Simulation summary

Task: estimate the SevenNet-0 (machine-learned potential) result for La2Y3LuO9 (P3m1) (-1.2% uniaxial strain along [0001]).
Answer: strain energy E_s 0.695 meV/atom and uniaxial stress (tension positive) -1.253 GPa

Q: What does CHGNet 0.3.0 (machine-learned potential) give for L12 VRh3 ((111) plane strained biaxially by +2.4%)?
A: The strain energy E_s is 13.73 meV/atom and the ⟨σ_∥⟩ (tension positive) is 6.096 GPa.

Q: What does PET-OMAD-S (machine-learned potential) give for CaSn4Se5 (calcium tin selenide) (No. 166) (shear strain of +2.4% between the [0001] and [11-20] directions)?
A: The strain energy E_s is 2.105 meV/atom and the shearing stress is 1.067 GPa.

Task: estimate the EAM (force field) result for the Co-Pd-Ni compound Co4Pd3Ni3 (No. 156) (uniaxially strained by +2% along [11-20]).
Answer: strain energy E_s 2.158 meV/atom and uniaxial stress (tension positive) 2.666 GPa

Task: estimate the PET-OMat-S (machine-learned potential) result for CsLaCdTe3 (cesium lanthanum cadmium telluride) (No. 63) (uniaxially strained by +1.5% along [100]).
Answer: strain energy E_s 1.015 meV/atom and uniaxial stress (tension positive) 0.510 GPa

Task: estimate the PET-OMat-S (machine-learned potential) result for Zr2Ti3Ge4 (zirconium titanium germanide) (No. 14) ((001) plane strained biaxially by +1.6%).
Answer: strain energy E_s 7.356 meV/atom and ⟨σ_∥⟩ (tension positive) 4.157 GPa

Task: estimate the PET-OMAD-S (machine-learned potential) result for Li3AsO4 (No. 218) ((001) plane strained biaxially by +1.5%).
Answer: strain energy E_s 1.896 meV/atom and ⟨σ_∥⟩ (tension positive) 1.911 GPa

Q: What does rVV10 give for 1T-PtS2 (shear strain of +3.38% between the [1-100] and [0001] directions)?
A: The strain energy E_s is 1.761 meV/atom and the shearing stress is 0.845 GPa.

Q: What does LDA give for Ca3SiO (No. 74) (uniaxially strained by +2% along [100])?
A: The strain energy E_s is 3.256 meV/atom and the uniaxial stress (tension positive) is 2.655 GPa.

Task: estimate the PBEsol result for the Fe-Rh-Al compound FeRh3Al2 (No. 123) ((001) plane strained biaxially by -2.4%).
Answer: strain energy E_s 13.91 meV/atom and ⟨σ_∥⟩ (tension positive) -6.675 GPa

Task: estimate the PBEsol result for the Mo-Co-Al compound MoCo4Al5 (No. 123) ((001) plane strained biaxially by -2.4%) (remark: doubtful).
Answer: strain energy E_s 5.127 meV/atom

Task: estimate the PBEsol result for In2GaBNP3 (No. 1) (under biaxial strain of +2% in the (010) plane, other dimensions fixed).
Answer: strain energy E_s 9.887 meV/atom and ⟨σ_∥⟩ (tension positive) 4.504 GPa